Computed values

gas-phase protolysis Ru(EtCp)(dmpd) + CH3OH → Ru(CH3O)(EtCp) + Hdmpd, Hdmpd: 2,4-dimethyl-1,3-pentadiene, dmpd: 2,4-dimethylpentadienyl by PBE0-D3(BJ)//ωB97X-D3(BJ) (remark: the same calculation in ωB97M-V missed its lab check on transition metals' reaction enthalpies) → 298 K reaction enthalpy 176.1 kJ/mol
amorphous SiO2 substrate (OH coverage 4.1 nm⁻²) on which Mo(CO)6 has reacted to give surface-bound Mo(CO)5 and free CO, H2 adsorbed, in-plane cell area 1.45 nm² by transition-state theory on rev-vdW-DF2//r2SCAN+rVV10 (remark: not checked against measurements; one patch of a glass that a learned potential made; the slab has a lower form) → Arrhenius activation energy of molecular desorption at 250 °C 0.03 eV, decadic logarithm of the molecular desorption rate constant in s⁻¹ at 150 °C 10.9, decadic logarithm of the molecular desorption rate constant in s⁻¹ at 250 °C 11.0, decadic logarithm of the molecular desorption rate constant in s⁻¹ at 350 °C 11.0, decadic logarithm of the molecular desorption rate constant in s⁻¹ at 450 °C 11.0
clean Cu(111) surface, reaction [C5H9O2]* + Ru(tmm)(CO)3 → [C5H9O2]Ru(tmm)(CO)2* + CO (Ru(tmm)(CO)3 = tricarbonyl(trimethylenemethane)ruthenium) at a full inhibitor layer of pivalic acid (bound by tBuCOOH → C5H9O2* + ½ H2; 3.4 per nm²), in-plane cell area 1.48 nm² by r2SCAN+rVV10 (remark: not checked against measurements; a higher saddle may lie on the way; an unconfirmed saddle) → energy of the transition state with respect to the separated reactants 2.32 eV, ΔE‡ (from the adsorbed state) 2.78 eV
H-terminated Si(001)-(2×1) under +1.5% in-plane strain, reaction GeH4(g) + H* → GeH3* + H2(g) (exchange with a surface group; the molecule's Ge atom gives one of its own H atoms to the leaving group, and takes the surface's) at a surface Si atom, in-plane supercell area 2.44 nm² by HSE06-D3(BJ)//r2SCAN+rVV10 (remark: not checked against measurements) → energy of adsorption before reaction, with negative values for bound states -0.31 eV, energy of the separated products relative to the separated reactants -0.41 eV, E_rxn with the gaseous product still adsorbed, relative to the separated reactants -0.45 eV, energy required to desorb the gaseous product 0.05 eV
model native oxide of Mo: a-MoO3, 4.1 OH nm⁻², reaction O-H* + Ru(chd)(CO)3 → O-Ru(CO)3(chd·H)* (Ru(chd)(CO)3 = tricarbonyl(1,3-cyclohexadiene)ruthenium), in-plane cell area 1.46 nm² by optB88-vdW//r2SCAN+rVV10 (remark: r2SCAN+rVV10 missed its lab check on barriers; an electron probably moves on adsorption; one patch of a glass that a learned potential made) → ΔE‡ (from the adsorbed state) 1.07 eV
hafnium zirconium oxide (HfZrO4) (Pc), W_Hf, M_tot = 1 μ_B at q = +1, M_tot = 2 μ_B at q = 0 by DD-r2SCAN → charge-state transition level (1+/0) referenced to the VBM 3.69 eV, charge-state transition level (1+/0) under the CBM 2.64 eV
pair of neutral Sn and I atoms in vacuum, lowest-energy electronic solution found, vs. two non-interacting atoms by scalar-relativistic Hartree-Fock (remark: not checked against measurements) → E_int at R = 1.4 Å 62.02 eV, E_int at R = 1.5 Å 42.67 eV, E_int at R = 1.6 Å 29.25 eV, E_int at R = 1.8 Å 13.03 eV, E_int at R = 2 Å 4.822 eV, E_int at R = 2.2 Å 0.793 eV
a-InGaZnO4 (low density, 4.75 g/cc), O atom (bonded to 2 In and 1 Ga; 3.85 Å from the defect) at an O vacancy (charge +2; the missing O was bonded to 2 In and 1 Zn; nearest metals In at 2.5 Å, Zn at 2.6 Å, In at 2.7 Å, Ga at 3.3 Å and Ga at 3.6 Å) by r2SCAN (remark: such values missed their lab check; a learned potential made the glass; the structure isn't a minimum in HSE06; includes a lasting rearrangement of the glass) → C_Q(¹⁷O) 4.14 MHz, asymmetry ηQ of the quadrupole coupling tensor 0.54